{"compound": "YScF6", "space_group": "Fm-3m, No. 225", "system": "Ti-for-Y substitution, on 1 of 4 sublattice sites", "method": "DFT-r2SCAN", "cell length a [Å]": 8.109, "average bond length at the dopant site (6 nearest neighbors) [Å]": 1.996, "change in average atomic volume [%]": -9.764}
{"compound": "(11-20) CaCd2As2 surface", "space_group": "P-3m1, No. 164", "system": "4.5 Å slab", "method": "HSE06@PBE", "IP [eV]": 5.1}
{"compound": "ordered Hf0.75Zr0.25N", "space_group": "Cm, No. 8", "system": "neutral Hf monovacancy (site 1 of 2), simulation box of 40 atoms", "method": "DFT-r2SCAN", "electronic DOS in a window of about ±0.4 eV centered on the Fermi energy [states/eV per atom]": 0.256}
{"compound": "GeSSe", "space_group": "P2/m, No. 10", "system": "freestanding sheet, 5 ML", "method": "PBE+D3(BJ)", "calculated E_g [eV]": 0.0}